K2MoSe4 (Pnma) / r2SCAN+rVV10 / V/N: 31 Å³ per atom
SrRh2P2 (I4/mmm) / phonons alone in PBEsol, at 300 K / electron λ_mfp(300 K): 4.4 nm
HfZr2CdB4 (P-6m2) / r²SCAN / magnetic moment: 0.0 μB per atom
orthorhombic perovskite RbNbO3 / PBEsol / formation energy: -2.5 eV atom⁻¹
MgCd2As2 (P-3m1) / r2SCAN+rVV10 / electron density-of-states effective mass: 0.68 m₀ / electron effective mass in the lightest direction: 0.17 m₀ / electron effective mass in the heaviest direction: 0.19 m₀ / energy separation to the next conduction band at the CBM: 1.72 eV / hole density-of-states effective mass: 1.52 m₀ / hole effective mass in the lightest direction: 0.37 m₀
NaLiCu2O4 (P-1) / PBEsol / theoretical minimum direct energy gap: 0.75 eV
CuRhBr4 (P2/m) / r2SCAN+rVV10 / magnetic moment: 0.0 μB per atom
Hf6OsSb2 (P-62m) / r²SCAN / V/N: 21 Å³ per atom
Y3Cu2AuIn3 (P-62m) / r²SCAN / theoretical E_gap: 0.0 eV
CoIrB2 (Pmc21) / r²SCAN (remark: the magnetic order is undecided) / largest atom-resolved magnetic moment: 0.24 μ_B / J_s: 0.00 T / Fermi-level spin polarization magnitude: 0.0 % / magnetic energy difference ΔE = E_other − E_FM (lowest-energy other order): 0.0 meV per magnetic atom
PrPt (Cmcm) / r2SCAN+rVV10 / current spin polarization (I_maj − I_min)/(I_maj + I_min): 0.0 % / RMS Fermi velocity v_F,rms: 6.43 10⁵ m/s / lowest intraband plasma frequency over all polarization directions: 4.17 eV / product of bulk resistivity and electron mean free path: 11.8 10⁻¹⁶ Ω m² / best-axis ρλ product: 9.0 10⁻¹⁶ Ω m² / (ρλ)_max (worst axis): 18.5 10⁻¹⁶ Ω m²
CsCl-type TlCl / r2SCAN+rVV10 / Fröhlich α_e: 2.13 / Fröhlich polaron binding energy for electrons: 46.1 meV / hole Fröhlich coupling constant α: 2.84 / large hole polaron binding energy: 62.0 meV / ε_static (polaron model input): 39.2 / average LO phonon energy: 21 meV
GaB2F7 (P1) / HSE06 / theoretical minimum direct energy gap: 6.84 eV
Ba3CaTi4O12 (I4mm) / r²SCAN / formation energy: -3.4 eV atom⁻¹
TiWB2O8 (I-4m2) / r²SCAN / V/N: 8 Å³ per atom
PbUO2F4 (C2/m) / HSE06 / theoretical minimum direct energy gap: 4.13 eV